## (100) HfF4 surface, reaction Hf(NH2)2* + F* + NH3(g) → Hf(NH2)3* + HF(g) at a top Hf atom (originally bonded to 6 F), 1.52 nm² cell
r²SCAN+rVV10 results
remark: not checked against measurements
reaction energy of the ligand's uptake: 0.92 eV

## amorphous form of HfOF2, reaction Hf(C2H5)* + F* + C2H6(g) → Hf(C2H5)2* + HF(g) at a top Hf atom (originally bonded to 6 F), 1.39 nm² cell
r²SCAN+rVV10 results
remark: not checked against measurements; a state may be metastable; one site of one small amorphous model
reaction energy of the ligand's uptake: 2.20 eV

## GaN(0001), with three Cl for every four top Ga atoms, reaction Ga* + Cl* + H(Me2amd)(g) → Ga(Me2amd)* + HCl(g) (Me2amd = N,N'-dimethylacetamidinate) at a top Ga atom (originally bonded to 3 N and 2 Cl), 1.05 nm² cell
ωB97M-V//r²SCAN+rVV10 results
remark: not checked against measurements; the polar slab has an unscreened field
reaction energy of the ligand's uptake: -0.03 eV

## fluorinated (0001)-oriented alpha-phase Al2O3, fluorine areal density 10.2×10¹⁴ cm⁻², reaction AlBr* + F* + HBr(g) → AlBr2* + HF(g) at a top Al atom (originally bonded to 3 F and 3 O), in a rebuilt form of the surface, 1.37 nm² cell
RPBE//r²SCAN+rVV10 results
remark: not checked against measurements; the surface has many rebuilt forms, and lower ones may exist
reaction energy of the ligand's uptake: 0.53 eV

## GaF3(01-12) with one added GaF3 unit, reaction Ga* + F* + Ga(NMe2)3(g) → Ga(NMe2)* + GaF(NMe2)2(g) at the added Ga atom (originally bonded to 6 F), 2.01 nm² cell
RPBE//r²SCAN+rVV10 results
remark: not checked against measurements; a state may be metastable
reaction energy of the ligand's uptake: -0.68 eV

## (010) YF3 surface, reaction Y* + F* + SiBr4(g) → YBr* + SiFBr3(g) at a top Y atom (originally bonded to 8 F), 1.66 nm² cell
ωB97M-V//r²SCAN+rVV10 results
remark: not checked against measurements
reaction energy of the ligand's uptake: -0.50 eV

## (111) SrF2 surface, reaction Sr(OCH3)* + F* + Si(CH3)3(OCH3)(g) → Sr(OCH3)2* + SiF(CH3)3(g) at a top Sr atom (originally bonded to 7 F), 1.29 nm² cell
rev-vdW-DF2//r²SCAN+rVV10 results
remark: not checked against measurements
reaction energy of the ligand's uptake: 0.34 eV